Formula & Symmetry & System & Functional & Remark & Change in strontium 3d binding energy from its perfect-crystal value [eV] \\
\hline
tetragonal SrTiO3 & I4/mcm & F on O's site next to a vacancy of Ti, charge -3, on the O site with 2 Ti at 1.96 Å and 4 Sr at 2.67 to 2.85 Å, atom: Sr with 1 F at 2.54 Å and 11 O at 2.63 to 3.01 Å, 2.5 Å from the defect & PBEsol ΔSCF on r²SCAN geometries & such values missed their lab check, which had only other elements & 0.18 \\